compound	case	theory	remark	dissociation energy at 0 K [eV]
SiH2F2⁺ → SiH2F⁺ + F (gas phase)	-	ωB97M-V//ωB97X-D3(BJ)	not checked against measurements	2.73
gas-phase reaction GeCl2(CO)⁻ → GeCl(CO)⁻ + Cl	-	ωB97M-V//ωB97X-D3(BJ)	not checked against measurements	3.70
unimolecular decomposition of isolated RhH⁺ to Rh and H⁺	-	ωB97M-V//ωB97X-D3(BJ)	not checked against measurements; a ground state's spin is unsure; an atom's spin-orbit lowering may be too small	8.18
gas-phase dissociation Co(MeCp)⁻ → Co⁻ + MeCp	-	ωB97M-V//ωB97X-D3(BJ)	not checked against measurements	2.56
gas-phase dissociation SiF2(OEt)⁺ → SiF2⁺ + OEt	-	ωB97M-V//ωB97X-D3(BJ)	not checked against measurements; a structure keeps a stray imaginary mode	5.80
RuH(PF3)3⁺ → Ru(PF3)3⁺ + H (gas phase)	-	ωB97M-V//ωB97X-D3(BJ)	not checked against measurements	2.88
gas-phase dissociation Ge(allyl)2⁺ → Ge(allyl) + allyl⁺	-	ωB97M-V//ωB97X-D3(BJ)	not checked against measurements	2.57
gas-phase dissociation SiMe2(iPr)⁻ → SiMe(iPr) + CH3⁻	-	ωB97M-V//ωB97X-D3(BJ)	not checked against measurements	3.61
the gas-phase dissociation Ru(dmbd)(CO)⁺ → Ru(CO)⁺ + dmbd	dmbd: 2,3-dimethylbutadiene	ωB97M-V//ωB97X-D3(BJ)	not checked against measurements; far from the other functionals	3.30
CO⁺ formation by elimination of neutral Mo(C2H4)(CO)4 from gas-phase Mo(C2H4)(CO)5⁺	-	ωB97M-V//ωB97X-D3(BJ)	not checked against measurements; far from the other functionals	8.15
gas-phase dissociation InMe2(CH2SiMe3)⁻ → InMe(CH2SiMe3)⁻ + CH3	-	ωB97M-V//ωB97X-D3(BJ)	not checked against measurements	1.68
gas-phase dissociation C2F2⁻ → CF⁻ + CF	parent molecule: difluoroacetylene	ωB97M-V//ωB97X-D3(BJ)	not checked against measurements	4.97
the gas-phase dissociation Ti(SH)2⁺ → Ti(SH)⁺ + SH	-	ωB97M-V//ωB97X-D3(BJ)	not checked against measurements	2.78
the gas-phase dissociation GaF(OH)⁺ → GaF + OH⁺	-	ωB97M-V//ωB97X-D3(BJ)	not checked against measurements	6.30
GaHBr⁺ → GaBr⁺ + H (gas phase)	-	ωB97M-V//ωB97X-D3(BJ)	not checked against measurements	3.17
gas-phase F⁻ elimination from CHFClBr⁻ (a complex of weakly interacting fragments) to form CHClBr	-	ωB97M-V//ωB97X-D3(BJ)	not checked against measurements	2.33